Calculated properties

Compound  Symmetry  Case  Theory  Quadrupole coupling eQVzz/h of ¹¹⁵In [MHz]  Field-gradient asymmetry η  Net spin on the atom (in its Voronoi cell) [electrons]  Net s spin on the atom (in its PAW sphere) [electrons]  Net p spin on the atom (in its PAW sphere) [electrons]
bixbyite In2O3  Ia-3  Mo on In's site next to N on O's site, charge +1, spin 1/2, on the In site with 6 O at a mean 2.19 Å, about C1 symmetry, nucleus: In with 6 O at 2.12 to 2.27 Å, 3.37 Å from the atom with the most spin  DFT-HSE06  110  0.79  0.008  0.007  0.003